[r2SCAN ΔSCF] ZnO (zinc monoxide), Sn–Li complex (Sn_Zn–Li_Zn), charge +1, atom: O with 1 Sn at 1.97 Å, 2 Zn at 1.98 Å and 1 Li at 2.07 Å, 2.0 Å from the defect (remark: such values missed their lab check): O 1s binding energy shift with respect to the pristine bulk = 0.64 eV, initial-state O 1s binding-energy shift with respect to the pristine crystal = 0.57 eV, final-state relaxation contribution to the O 1s BE shift from the perfect-lattice value = 0.07 eV
[PBE0-D3(BJ)/SMD//B3LYP-D4] aqueous cleavage of the Si-Si bond of SiH(OH)-SiH2 in the ring SiH(OH)(SiH2)4 (a cluster model of amorphous silicon) by HF2⁻, plus 3 explicit H2O, etchant conc. 1 M, proceeding associatively (remark: this method missed its lab check): ΔGRC relative to isolated reactants (T = 25 °C) = 19.9 kJ/mol, relative Gibbs energy of TS1 (Si-F formation, 25 °C, separated reactants taken as zero) = 51.2 kJ/mol, free-energy difference at 25 °C (first intermediate, an adduct, minus separated reactants) = 38.1 kJ/mol, ΔG(separated reactants → TS2) for Si–Si bond cleavage at 25 °C = 54.4 kJ/mol, Gibbs free energy of the second intermediate (bond cleaved, new group on the central atom) relative to the separated reactants at 25 °C = 37.9 kJ/mol, free energy at 25 °C of the third activated complex (2 hydrogen transfers) with the separated reactants taken as zero = 43.8 kJ/mol
[r2SCAN meta-GGA] amorphous InGaZnO4, O atom (bonded to 1 In, 2 Ga and 1 Zn; 2.85 Å from the defect) at an O vacancy (charge 0; the missing O was bonded to 2 Ga and 1 Zn; nearest metals Ga at 1.4 Å, Ga at 1.5 Å, Zn at 2.8 Å, In at 2.9 Å and In at 3.4 Å) (remark: not checked against measurements; a learned potential made the glass; includes a lasting rearrangement of the glass; with the core hole its sign may differ): initial-state O 1s binding energy relative to the average for oxygen in the defect-free film = 0.12 eV, defect-induced initial-state shift in the O 1s binding energy of the same atom = -0.22 eV
[PBE0-D3(BJ)/SMD//B3LYP-D4] aqueous cleavage of the Si-O bond of Si(OSi(OH)3)(OH)2-OSi(OH)3 (a cluster model of SiO2) by HF2⁻, 3 extra explicit H2O, [etchant] = 1 M, associative alternative to the lowest pathway found (remark: this method missed its lab check): ΔG‡ at 25 °C (maximum rise in G from the reactants or any prior minimum) = 49.9 kJ/mol
[harmonic transition-state theory on optB88-vdW//rev-vdW-DF2] the reaction C2H2* → CHC* + H* on Al/Rh-terminated RhAl(110) (remark: the same calculation in rev-vdW-DF2 missed its lab check on barriers): log10 of the rate constant of the forward reaction in s⁻¹ at 200 °C = -0.9, log10 of the rate constant of the forward reaction in s⁻¹ at 300 °C = 1.8, log10 of the rate constant of the forward reaction in s⁻¹ at 400 °C = 3.7, log10 of the reverse rate coefficient in s⁻¹ per surface site at 300 °C, for unit coverages of the reacting species = 4.3, common logarithm of the reaction probability per molecule striking the surface from the gas at 300 °C = 0.0
[LAK on r2SCAN geometries] amorphous In-Ga-Zn oxide (In:Ga:Zn = 10:1:1), In atom (bonded to 6 O at 2.06 to 2.38 Å), defect-free, quenched sample 1 (remark: such values missed their lab check, which had only other elements; a learned potential made the glass): nuclear quadrupole interaction constant C_Q(¹¹⁵In) = 231 MHz
[GGA-PBEsol] Ag (metallic silver) in Fm-3m, #225, (7 7 -1) surface plane, stepped surface with (110) terraces, unreconstructed (remark: not checked against measurements): WF = 4.3 eV
[optB88-vdW//rev-vdW-DF2] reaction CH3OH* + O* → CH3O* + OH* on the Ru(0001) surface (remark: the same calculation in rev-vdW-DF2 missed its lab check): transition-state energy relative to the separately adsorbed reactants = 0.48 eV
[HSE06 hybrid DFT] AlN (wurtzite, overall cation-site occupancy: Mg 25%, Zr 25%, adjacent basal planes filled with dopants in turn), unstrained Al24Mg12Zr12N48 supercell (remark: this method missed its lab check): theoretical band gap Eg (counting any defect levels) = 3.0 eV
[transition-state theory on HSE06-D3(BJ)//r2SCAN+rVV10] a-Al2O3 with a surface OH coverage of 7.2 per nm², reaction O-H* + MoCl5 → O-MoCl4* + HCl at a full inhibitor layer of hexafluoroacetylacetone (enol) (bound by Hhfac + OH* → C5HO2F6* + H2O; 2.7 per nm²), less one molecule per cell,, cell footprint 1.11 nm², gas pressure set to 10 Pa (remark: not checked against measurements; one patch of a glass that a learned potential made; the slab has a lower form; with estimated vibrations): Arrhenius activation energy of the surface reaction starting from the adsorbed state at 400 °C = 0.61 eV, lg(k/s⁻¹) for the reaction starting from the adsorbed state, 400 °C = 8.7, log10 of the reactive uptake coefficient at 400 °C = -4.7
[ωB97X-D3(BJ)] the transition state of the gas-phase ligand exchange SiCl(CH3)3 + SiH2Cl2 → SiCl2(CH3)2 + SiH2ClCH3, singlet path: abs(ν_imag) = 144 1/cm, bond length d_Si–Si of the additional intermolecular bond between the reactants = 2.91 Å, Mayer bond index of the additional Si–Si bond between the reactant fragments = 0.14, Hirshfeld fragment charge (first reactant) = 0.20 e
[B2GP-PLYP-D3(BJ)//ωB97X-D3(BJ)] gas-phase dissociative electron attachment e⁻ + B(SiMe3)Cl2 → B(SiMe3)Cl⁻ + Cl (remark: not checked against measurements; a ground state's spin is unsure): thermochemical threshold at 0 K = 4.44 eV